Calculated properties

Compound, System, Theory, Remark, Direct multiphonon capture cross-section at 300 K (electron capture at charge +2) [cm²], Direct multiphonon capture cross-section at 150 K (electron capture at charge +2) [cm²], Direct multiphonon capture cross-section at 450 K (electron capture at charge +2) [cm²], Direct multiphonon capture coefficient at 300 K (electron capture at charge +2) [cm³/s], Activation energy of the capture cross-section near 300 K (electron capture at charge +2) [eV]
monoclinic hafnium dioxide, "Cu(i), N↑ − N↓ equivalent to 1 μB at q = +2 and 0 μB at q = +1", HSE06 + one-dimensional multiphonon theory, "one vibration describes it poorly; other routes probably dominate; depends on where the coupling is taken; such values missed their lab check badly, and real capture can be far faster", 5.6e-23, 2.3e-23, 2.9e-22, 5.3e-16, 0.07